| compound | symmetry | system | functional | remark | surface formation energy [J m-2] |
|---|---|---|---|---|---|
| (11-20) ordered ScTe0.5S0.5 surface | P63/mmc | 3.8 Å slab | DFT (PBEsol) | - | 0.81 |
| (100) Ga2In2Mg7 surface | C2/m | 3.4 Å slab | DFT (PBEsol) | - | 0.84 |
| (100) MgTiZn surface | P4/nmm | 7.9 Å slab | PET-MAD-S 1.6 (machine-learned potential) | - | 1.49 |
| (010) SbSc3Se2 surface | C2/c | 17.6 Å slab | DFT (PBEsol) | - | 0.94 |
| (11-20) NiO2Pt surface | R-3m | 7.1 Å slab | DFT (PBEsol) | not the ground state | 1.31 |
| (001) Ir2MgO6 surface | P42/mnm | 9.3 Å slab | DFT (LDA) | doubtful: it includes the strain energy of another functional's geometry | 2.98 |
| (11-20) O3PtSr surface | R-3 | 8.3 Å slab | HSEsol+SOC | doubtful: it includes the strain energy of another functional's geometry | 1.21 |
| (010) GeO8Ti2Zr surface | Cmm2 | 9.9 Å slab | DFT (r2SCAN) | - | 1.04 |
| Ca2Mg4Zn | R-3m | (0001) surface, 14.8 Å film | DFT (r2SCAN) | - | 0.66 |
| (11-20) BaBeHP surface | P3m1 | 6.0 Å slab | hybrid DFT (HSE06) | - | 0.58 |
| (101) scheelite-type GeHfO4 surface | - | 4.4 Å slab | DFT (r2SCAN) | - | 1.28 |
| (10-10) IrLa3Ni2Sn3 surface | P-62m | 12.8 Å slab | r2SCAN+rVV10 | - | 1.34 |